First-principles data

Task: estimate the r2SCAN result for tetragonal Hg$_2$Zn$_2$SeTe$_3$ (#115).
Answer: formation energy -0.41 eV per atom

Q: What does PBEsol give for Fe5Ru4Si3 (Imm2)?
A: The formation energy is -0.35 eV per atom.

Q: What does SevenNet-l3i5 (machine-learned potential) give for trigonal NiSn$_4$ (#152)?
A: The formation energy is -0.08 eV per atom.

Task: estimate the rev-vdW-DF2 result for orthorhombic CdSnMg$_2$O$_4$ (#25).
Answer: formation energy -1.76 eV per atom

Q: What does LDA give for Mn2N (P-31m) (remark: doubtful: it includes the strain energy of another functional's geometry)?
A: The formation energy is -0.44 eV per atom.

Q: What does PET-OMat-S (machine-learned potential) give for tetragonal BaIrRhP$_2$ (#119)?
A: The formation energy is -0.93 eV per atom.

Q: What does r2SCAN give for monoclinic BeCd$_3$Zn$_6$S$_{10}$ (#6)?
A: The formation energy is -0.91 eV per atom.

Q: What does r2SCAN give for U2Rh2Ga (P4/mbm) (remark: doubtful: it includes the strain energy of another functional's geometry)?
A: The formation energy is -0.57 eV per atom.

Q: What does PBEsol give for rhombohedral Si$_7$Ge$_2$Sn$_5$ (#160)?
A: The formation energy is 0.13 eV per atom.

Q: What does OFR2 give for tetragonal Sc$_5$Ag$_4$Si (#123)?
A: The formation energy is -0.33 eV per atom.

Q: What does PET-OMat-S (machine-learned potential) give for tetragonal MnGa$_2$ (#123)?
A: The formation energy is -0.19 eV per atom.

Task: estimate the PBEsol result for orthorhombic Lu$_2$TiNbO$_7$ (#63).
Answer: formation energy -3.04 eV per atom

Q: What does N12 give for monoclinic Co$_5$Ni$_2$ (#12) (remark: doubtful: it includes the strain energy of another functional's geometry)?
A: The formation energy is 0.01 eV per atom.

Task: estimate the r2SCAN result for monoclinic NaLiInSbS$_4$ (#10).
Answer: formation energy -0.92 eV per atom

Q: What does LDA give for monoclinic Ba$_4$SiF$_4$ (#12) (remark: doubtful: it includes the strain energy of another functional's geometry)?
A: The formation energy is -2.77 eV per atom.

Task: estimate the RPA@r²SCAN result for In2B2N3As (P3m1).
Answer: formation energy 0.03 eV per atom

Q: What does r2SCAN give for Cu2GeSeS2 (Cc)?
A: The formation energy is -0.37 eV per atom.

Q: What does RPA@r²SCAN give for cubic CaLaAl$_4$ (#216)?
A: The formation energy is -0.42 eV per atom.

Task: estimate the rev-vdW-DF2 result for monoclinic SnSiSSe$_3$ (#11).
Answer: formation energy -0.36 eV per atom

Task: estimate the revTPSS result for SrPtH4 (Immm).
Answer: formation energy -0.44 eV per atom

Task: estimate the r²SCAN+rVV10 result for monoclinic In$_2$SnSe$_3$ (#11).
Answer: formation energy -0.50 eV per atom

Task: estimate the PBEsol result for tetragonal Mo$_3$B$_2$ (#127).
Answer: formation energy -0.43 eV per atom

Task: estimate the AM05 result for hexagonal Ti$_2$SnP (#194).
Answer: formation energy -0.86 eV per atom

Q: What does PET-OMAD-S (machine-learned potential) give for Hf3Cu4SiGe (P-6)?
A: The formation energy is -0.51 eV per atom.